Calculated properties

When tetragonal NiSiP₂ in P4̄m2, No. 115 is calculated with GAM, the volume per atom is 17 Å³/atom.
When C14 Co₂Nb is calculated with PBEsol, the average DOS within approximately ±0.4 eV of the Fermi level is 1.468 states/eV per atom, the spin polarization around the Fermi energy is -5.45 % and the maximum site-projected spin moment is 0.497 μ_B.
We ran MACE-MPA-0 (machine-learned potential) on tetragonal GaPt₂Sc in P4/mmm, No. 123 and found that its heat of formation is -1.0 eV/atom.
When MgHf3N4 in Pm-3m is calculated with TM, the volume per atom is 11 Å³/atom.
When InBiS2 in R-3m (+0.8% biaxial strain in the (0001) plane) is calculated with HSE06, the calculated energy gap is 0.0 eV.
We ran LAK on FeNi2Al3 in P4/mmm (remark: doubtful: it includes the strain energy of another functional's geometry) and found that its heat of formation is -0.4 eV/atom.
When orthorhombic La₃CaSe₄ in Cmmm, No. 65 is calculated with r2SCAN, the frequency of the lowest Γ-point optical mode (negative values denote imaginary frequencies) is 53.69 cm⁻¹.
When TiFeCoIn in F-43m (on the lattice of TiFeCoAl) is calculated with WC, the magnetization M is 0.0 μ_B/atom.
When FePd4Au in Pmmm (spins parallel) is calculated with mBEEF, the magnetization M is 0.7 μ_B/atom.
When orthorhombic C₂Cl₄N₃P in Cmcm, No. 63 (external pressure of 1.5 GPa) is calculated with r2SCAN+D3(BJ), the volume per atom is 18 Å³/atom.
When monoclinic Ta₃Sr₂O₈ in C2/m, No. 12 is calculated with MACE-MPA-0 (machine-learned potential), the frequency of the lowest Γ-point optical mode (negative values denote imaginary frequencies) is -108.9 cm⁻¹.
We ran AM05 on a 2D form of BiInSnTe₄ (uniaxial strain of +1% parallel to the shortest primitive vector) (remark: doubtful) and found that its ionization potential (IP) is 5.1 eV.